Relaxed structures from a DFT study of Al on Hf's site next to C on O's site in HfZrO4 (Pc); polar orthorhombic phase, Hf and Zr in alternate (001) planes, at a 3-fold site of O

They can include metastable forms, forms that only their symmetry keeps from distorting, and reference structures, such as a clean host or a free molecule. Many lattices were held, and may come from another functional. Learned potentials proposed many of the starting structures, and made any amorphous part.

A supercell with the defect (1 Al, 1 C, 15 Hf, 63 O and 16 Zr atoms, net moment 1 μB), relaxed in r2SCAN:
96
Lattice="10.5309 0 -0.0159 -0.0154 5.0511 10.1562 5.2654 -10.1022 -0.008" pbc="T T T"
Hf 10.717 -8.945 0.005
Hf 8.075 -6.247 -0.003
Hf 13.357 -6.225 0.016
Hf 5.446 -3.879 -0.004
Hf 10.718 -3.868 0.006
Hf 2.814 -1.182 0.005
Hf 8.087 -1.177 -0.002
O 6.714 -5.218 1.238
O 9.332 -4.876 1.249
O 1.411 -0.194 1.217
O 9.335 0.205 1.221
O 11.96 -5.257 1.274
O 4.052 -4.834 1.265
O 6.689 -0.202 1.259
O 4.046 0.178 1.262
O 6.026 -7.92 1.648
O 11.224 -7.946 1.815
O 8.598 -7.238 1.795
O 13.909 -7.225 1.826
O 5.957 -2.869 1.79
O 11.22 -2.903 1.848
O 3.316 -2.162 1.828
O 8.604 -2.176 1.77
Zr 5.202 -6.259 2.485
Zr 10.359 -6.25 2.51
Zr 13.009 -3.878 2.538
Zr 7.753 -3.838 2.517
Zr 5.106 -1.18 2.542
Zr 2.429 1.124 2.51
Zr 7.771 1.166 2.527
Zr 10.379 -1.136 2.578
O 8.992 0.039 3.717
O 11.724 -5.256 3.826
O 6.499 -5.152 3.784
O 3.862 -5.034 3.832
O 9.127 -4.837 3.804
O 1.34 -0.279 3.756
O 6.434 -0.163 3.827
O 3.856 0.238 3.829
O 6.941 -7.688 4.192
C 5.46 -7.663 4.314
O 7.155 -2.83 4.345
O 4.502 -2.214 4.333
O 12.527 -7.898 4.363
O 9.742 -7.253 4.355
O 12.476 -2.923 4.407
O 9.816 -2.196 4.382
Hf 2.778 -1.14 5.044
Hf 13.239 -6.166 5.12
Hf 8.082 -6.149 5.059
Hf 5.417 -3.882 5.051
Hf 10.698 -3.858 5.058
Hf 8.054 -1.169 5.062
Hf 5.433 1.181 5.071
Al 10.668 1.101 5.698
O 6.65 -5.255 6.313
O 11.928 -5.23 6.349
O 9.301 -4.854 6.324
O 14.543 -4.832 6.318
O 6.678 -0.177 6.339
O 11.913 -0.12 6.301
O 4.054 0.197 6.335
O 9.305 0.178 6.344
O 8.624 2.858 6.814
O 5.927 -2.894 6.861
O 11.201 -2.891 6.902
O 8.577 -2.167 6.901
O 3.276 -2.119 6.909
O 5.959 2.197 6.87
O 3.286 2.886 6.866
O 11.204 2.106 7.113
Zr 10.348 -6.227 7.621
Zr 15.612 -6.215 7.597
Zr 7.723 -3.868 7.598
Zr 13 -3.825 7.622
Zr 5.096 -1.19 7.608
Zr 7.723 1.177 7.617
Zr 10.353 -1.219 7.654
Zr 2.506 1.184 7.673
O 6.493 -5.263 8.864
O 11.739 -5.235 8.884
O 9.111 -4.863 8.886
O 14.375 -4.882 8.854
O 6.474 -0.186 8.887
O 11.761 -0.213 8.904
O 3.866 0.174 8.912
O 9.103 0.177 8.896
O 7.168 -2.858 9.37
O 4.517 -2.207 9.411
O 7.16 2.202 9.412
O 4.524 2.848 9.414
O 9.801 2.862 9.438
O 12.439 -2.871 9.464
O 9.804 -2.202 9.451
O 1.941 2.151 9.526
Hf 5.432 -3.894 10.105

A supercell with the defect (1 Al, 1 C, 15 Hf, 63 O and 16 Zr atoms, net moment 1 μB), relaxed in HSE06:
96
Lattice="10.5309 0 -0.0159 -0.0154 5.0511 10.1562 5.2654 -10.1022 -0.008" pbc="T T T"
Hf 10.716 -8.938 0.014
Hf 8.073 -6.252 0.007
Hf 13.355 -6.229 0.027
Hf 5.441 -3.875 0.004
Hf 10.717 -3.861 0.017
Hf 2.813 -1.189 0.013
Hf 8.085 -1.183 0.007
O 6.723 -5.208 1.245
O 1.423 -0.18 1.216
O 9.347 0.193 1.227
O 11.972 -5.247 1.283
O 9.343 -4.888 1.255
O 4.062 -4.845 1.272
O 6.699 -0.189 1.264
O 4.057 0.166 1.267
O 6.045 -7.903 1.635
O 11.239 -7.929 1.802
O 8.616 -7.255 1.78
O 13.925 -7.242 1.813
O 5.968 -2.854 1.776
O 11.233 -2.89 1.837
O 3.327 -2.178 1.816
O 8.615 -2.193 1.757
Zr 5.204 -6.261 2.493
Zr 10.356 -6.253 2.519
Zr 7.748 -3.834 2.526
Zr 2.431 1.123 2.511
Zr 7.769 1.166 2.534
Zr 13.006 -3.879 2.55
Zr 5.103 -1.183 2.55
Zr 10.378 -1.139 2.585
O 1.344 -0.285 3.745
O 8.977 0.023 3.712
O 11.708 -5.244 3.832
O 3.845 -5.054 3.834
O 6.484 -5.14 3.786
O 9.111 -4.847 3.807
O 6.42 -0.149 3.826
O 3.847 0.227 3.83
O 6.954 -7.681 4.169
O 12.525 -7.886 4.345
C 5.493 -7.675 4.301
O 9.74 -7.258 4.342
O 7.145 -2.816 4.327
O 4.491 -2.226 4.316
O 12.467 -2.918 4.396
O 9.808 -2.205 4.365
Hf 2.773 -1.142 5.047
Hf 8.083 -6.152 5.07
Hf 13.226 -6.166 5.134
Hf 5.415 -3.876 5.061
Hf 10.694 -3.85 5.068
Hf 8.051 -1.173 5.068
Hf 5.429 1.184 5.079
Al 10.664 1.114 5.71
O 6.66 -5.241 6.318
O 9.309 -4.865 6.33
O 14.55 -4.84 6.324
O 6.687 -0.164 6.343
O 11.923 -0.105 6.306
O 4.062 0.188 6.341
O 11.933 -5.216 6.359
O 9.312 0.171 6.354
O 5.938 -2.876 6.846
O 8.638 2.844 6.798
O 11.212 -2.871 6.891
O 8.588 -2.182 6.884
O 3.287 -2.134 6.897
O 5.971 2.216 6.855
O 3.298 2.872 6.854
O 11.218 2.127 7.108
Zr 10.345 -6.228 7.629
Zr 15.607 -6.213 7.606
Zr 7.718 -3.863 7.606
Zr 12.996 -3.819 7.631
Zr 5.089 -1.191 7.615
Zr 7.717 1.181 7.624
Zr 10.346 -1.218 7.662
Zr 2.5 1.188 7.681
O 6.474 -5.246 8.863
O 11.721 -5.221 8.887
O 9.092 -4.877 8.886
O 14.357 -4.893 8.856
O 6.454 -0.171 8.887
O 11.742 -0.199 8.907
O 3.847 0.163 8.914
O 9.083 0.163 8.898
O 12.429 -2.858 9.449
O 7.157 -2.844 9.352
O 4.507 -2.217 9.396
O 9.793 -2.213 9.433
O 7.15 2.214 9.395
O 4.515 2.836 9.398
O 9.791 2.852 9.423
O 1.931 2.162 9.513
Hf 5.429 -3.887 10.115

A supercell with the defect (1 Al, 1 C, 15 Hf, 63 O and 16 Zr atoms, net moment 1 μB), relaxed in PBEsol:
96
Lattice="10.5309 0 -0.0159 -0.0154 5.0511 10.1562 5.2654 -10.1022 -0.008" pbc="T T T"
Hf 10.719 -8.947 0.004
Hf 8.075 -6.251 -0.002
Hf 13.356 -6.226 0.016
Hf 5.445 -3.88 -0.007
Hf 10.717 -3.87 0.007
Hf 2.814 -1.184 0.002
Hf 8.088 -1.18 -0.002
O 6.713 -5.218 1.244
O 1.409 -0.197 1.228
O 9.336 0.202 1.232
O 11.958 -5.256 1.283
O 9.33 -4.878 1.259
O 4.049 -4.834 1.271
O 6.689 -0.2 1.266
O 4.044 0.178 1.268
O 6.029 -7.919 1.648
O 11.23 -7.942 1.812
O 8.604 -7.243 1.795
O 13.912 -7.228 1.824
O 5.961 -2.866 1.786
O 11.224 -2.896 1.844
O 3.321 -2.165 1.826
O 8.609 -2.178 1.772
Zr 5.201 -6.254 2.479
Zr 10.358 -6.249 2.512
Zr 13.005 -3.878 2.537
Zr 7.75 -3.84 2.516
Zr 5.105 -1.18 2.54
Zr 2.429 1.12 2.505
Zr 7.77 1.165 2.528
Zr 10.377 -1.134 2.582
O 8.995 0.047 3.729
O 11.723 -5.256 3.83
O 6.498 -5.151 3.786
O 3.861 -5.027 3.832
O 9.129 -4.832 3.808
O 1.327 -0.256 3.775
O 6.434 -0.165 3.83
O 3.853 0.237 3.83
O 6.932 -7.671 4.173
C 5.479 -7.653 4.298
O 9.738 -7.252 4.35
O 7.154 -2.834 4.339
O 4.504 -2.211 4.328
O 12.524 -7.9 4.358
O 12.474 -2.918 4.396
O 9.815 -2.191 4.379
Hf 2.781 -1.14 5.044
Hf 13.243 -6.167 5.12
Hf 8.086 -6.142 5.061
Hf 5.416 -3.882 5.05
Hf 10.7 -3.856 5.058
Hf 8.05 -1.172 5.064
Hf 5.434 1.182 5.072
Al 10.665 1.08 5.666
O 6.651 -5.251 6.322
O 9.302 -4.855 6.332
O 14.543 -4.835 6.327
O 6.674 -0.177 6.347
O 11.914 -0.139 6.321
O 4.05 0.196 6.34
O 11.929 -5.23 6.355
O 9.297 0.168 6.357
O 8.623 2.851 6.813
O 5.932 -2.89 6.859
O 11.205 -2.891 6.902
O 8.579 -2.175 6.9
O 3.283 -2.129 6.902
O 5.961 2.198 6.87
O 3.291 2.882 6.864
O 11.21 2.105 7.097
Zr 10.345 -6.229 7.619
Zr 15.609 -6.222 7.591
Zr 7.719 -3.87 7.599
Zr 12.998 -3.83 7.621
Zr 5.091 -1.189 7.607
Zr 7.721 1.173 7.619
Zr 10.35 -1.221 7.657
Zr 2.497 1.183 7.671
O 6.489 -5.268 8.868
O 11.738 -5.239 8.887
O 9.109 -4.865 8.889
O 14.373 -4.885 8.859
O 6.47 -0.19 8.89
O 11.755 -0.214 8.913
O 3.861 0.172 8.914
O 9.099 0.174 8.903
O 7.167 -2.864 9.369
O 4.516 -2.207 9.406
O 9.803 -2.203 9.448
O 7.16 2.197 9.409
O 4.523 2.849 9.409
O 9.798 2.858 9.427
O 12.439 -2.874 9.457
O 1.939 2.149 9.518
Hf 5.431 -3.897 10.104

A supercell with the defect (1 Al, 1 C, 15 Hf, 63 O and 16 Zr atoms, net moment 1 μB), relaxed in RPBE:
96
Lattice="10.5309 0 -0.0159 -0.0154 5.0511 10.1562 5.2654 -10.1022 -0.008" pbc="T T T"
Hf 10.721 -8.952 -0.001
Hf 13.359 -6.23 0.008
Hf 10.72 -3.882 0.005
Hf 2.816 -1.177 0.009
O 6.704 -5.226 1.24
O 9.326 0.207 1.233
O 11.946 -5.272 1.277
O 9.316 -4.871 1.251
O 4.039 -4.822 1.262
O 1.404 -0.223 1.292
O 6.68 -0.216 1.259
O 4.027 0.202 1.272
O 5.989 -7.93 1.681
O 11.209 -7.958 1.841
O 8.567 -7.223 1.836
O 5.951 -2.872 1.805
O 8.607 -2.162 1.797
O 13.885 -7.209 1.858
O 11.208 -2.908 1.86
O 3.305 -2.156 1.852
Zr 5.186 -6.238 2.485
Zr 10.359 -6.248 2.51
Zr 13.003 -3.888 2.526
Zr 7.749 -3.84 2.514
Zr 5.094 -1.176 2.534
Zr 2.404 1.16 2.531
Zr 7.765 1.162 2.526
Zr 10.368 -1.141 2.588
O 8.999 0.064 3.734
O 11.745 -5.277 3.822
O 6.507 -5.149 3.782
O 3.869 -4.978 3.824
O 9.144 -4.826 3.802
O 6.424 -0.174 3.824
O 3.803 0.234 3.83
O 1.188 -0.12 3.915
O 6.858 -7.645 4.235
C 5.358 -7.587 4.339
O 9.733 -7.259 4.358
O 7.18 -2.85 4.362
O 12.47 -2.897 4.38
O 4.529 -2.189 4.358
O 9.833 -2.185 4.403
O 7.269 2.177 4.394
Hf 13.297 -6.195 5.104
Hf 8.083 -6.141 5.062
Hf 5.423 -3.878 5.059
Hf 10.71 -3.872 5.059
Hf 2.785 -1.16 5.066
Hf 8.056 -1.173 5.071
Hf 5.433 1.181 5.076
Al 10.75 0.926 5.446
O 6.661 -5.261 6.33
O 11.949 -5.259 6.334
O 14.569 -4.854 6.325
O 9.306 -4.849 6.332
O 6.68 -0.189 6.344
O 4.048 0.198 6.338
O 9.348 0.16 6.309
O 11.937 -0.218 6.364
O 5.938 -2.9 6.892
O 11.206 -2.925 6.927
O 3.298 -2.15 6.909
O 8.575 -2.162 6.937
O 5.955 2.171 6.896
O 3.296 2.888 6.879
O 8.608 2.865 6.858
O 11.22 2.061 6.994
Zr 15.65 -6.285 7.568
Zr 10.359 -6.238 7.615
Zr 7.73 -3.874 7.608
Zr 13.018 -3.862 7.618
Zr 5.101 -1.188 7.607
Zr 10.372 -1.219 7.642
Zr 7.756 1.163 7.6
Zr 2.486 1.182 7.656
O 6.509 -5.296 8.885
O 11.761 -5.263 8.877
O 9.132 -4.855 8.887
O 14.399 -4.886 8.854
O 6.498 -0.215 8.883
O 11.773 -0.228 8.917
O 3.879 0.181 8.903
O 9.125 0.182 8.882
O 7.191 -2.897 9.414
O 4.539 -2.199 9.428
O 7.187 2.171 9.425
O 4.541 2.869 9.439
O 9.822 2.855 9.432
O 12.464 -2.899 9.477
O 9.826 -2.184 9.484
O 1.946 2.144 9.515
Hf 5.429 -3.907 10.106
Hf 8.062 -1.196 10.143
Hf 5.439 1.167 10.139
Hf 8.079 3.869 10.142
